According to DFT-PBEsol, VSe (vanadium monoselenide) (P6_3/mmc) (+0.8% strain applied along the [1-100] axis) (remark: not the ground state) has a net magnetization of 1.02 μ_B/atom.
At the DFT-r2SCAN level, Sc2MnCuIn4 (Amm2) shows a net magnetization of 0.37 μ_B/atom.